Within r2SCAN, the alpha-alumina(0001) surface (remark: about 0.6 eV more on a face of like energy) is found to have a semi-local DFT electron affinity (EA) of -0.52 eV and an ionization potential (semilocal DFT) of 6.67 eV. In the lab, Al2O3 (phase not stated) shows an electron affinity of 1.35 eV.
Within G₀W₀@r2SCAN (with r2SCAN's spin-orbit coupling added), GaZnAsS (R3m) is found to have a calculated minimum direct band gap (G0W0+SOC) of 2.05 eV and a calculated G0W0+SOC direct–fundamental gap difference of 0.00 eV.